Calculated properties

We ran r2SCAN meta-GGA on BaCa2LaAu (space group P4/mmm) and found that its Re(ε) at 633 nm is -6.6 and its imaginary dielectric function ε_2(633 nm) is 11.
When tin-119 Mössbauer spectra of Ca2SnIrO6 (space group P21/c) is calculated with r2SCAN meta-GGA, the chemical isomer shift of tin relative to SnO2 or CaSnO3 is 0.23 mm/s, the Sn Mössbauer ΔE_Q is 0.34 mm/s, the electric field gradient (EFG) V_zz at tin nuclei is -3.67 ×10²¹ V/m² and the asymmetry parameter of the electric field gradient at Sn is 0.82.
We ran r2SCAN meta-GGA on Ti3Ta2Al3 (space group Immm) and found that its total DOS at the Fermi energy calculated with SOC is 0.72 per eV per atom and its atomization energy per atom with SOC is 5.28 eV per atom.
When GdCoGe (space group Pnma) is calculated with r2SCAN meta-GGA, the average QTAIM atomic volume of Gd is 17.5 Å3, the average QTAIM atomic volume of Co is 15.8 Å3 and the average QTAIM atomic volume of Ge is 21.5 Å3.
When C5H9Cl4FeN2 (space group P21) is calculated with r2SCAN+rVV10 shifted to the HSE06 gap, the direct optical absorption onset E_onset at 1 μm⁻¹ is 3.42 eV, the calculated absorption onset relative to the band gap is 0.03 eV, the direct optical absorption onset E_onset at 10 μm⁻¹ is 3.96 eV, the direct absorption coefficient at 589 nm is 0.00 per μm and the limiting efficiency of a 0.5-micrometre-thick solar cell based on the direct absorption spectrum is 1.4 %.
We ran r2SCAN meta-GGA on YRu2Zn2C (space group P4/mmm) and found that its small-sphere absorption in water over the 400–700 nm range is 17 μm²/μm³ and its small-sphere absorption in water over the 700–1350 nm range is 6.2 μm²/μm³.
We ran r2SCAN meta-GGA on CuPtSe4 (space group P2/m) and found that its elastic constant C46 is -8.4 GPa.
When Mn2P2O7 (manganese pyrophosphate) (space group P21/c) is calculated with r2SCAN+U, the bulk elastic modulus is 116 GPa.
We ran r2SCAN+rVV10 on Rb2Pa2NpSe6 (space group C2/m) and found that its average QTAIM atomic volume of Rb is 29.5 Å3, its average QTAIM atomic volume of Pa is 22.5 Å3, its average QTAIM atomic volume of Np is 22.4 Å3 and its average QTAIM atomic volume of Se is 38.8 Å3.
We ran r2SCAN+U on BaCaVO(PO4)2 (space group P21/c) and found that its net spin moment is 0.07 μ_B/atom.
When V3W5 (space group Im-3m) is calculated with r2SCAN meta-GGA, the shear modulus of elasticity is 100 GPa, the modulus of elasticity in tension is 268 GPa, the Poisson ratio is 0.34, the ρ_calc is 15 g/cm³, the bulk modulus of elasticity is 277 GPa and the Ranganathan–Ostoja-Starzewski anisotropy index is 0.24.
When LaRhH4 (space group Immm) is calculated with r2SCAN meta-GGA, the electric field gradient (EFG) V_zz at lanthanum nuclei is 7.13 ×10²¹ V/m², the asymmetry parameter of the electric field gradient at La is 0.76, the magnitude of e²qQ/h at the La site is 35.5 MHz, the highest ν_NQR(La) is 7.14 MHz, the electric field gradient (EFG) V_zz at rhodium nuclei is 25.8 ×10²¹ V/m² and the asymmetry parameter of the electric field gradient at Rh is 0.04.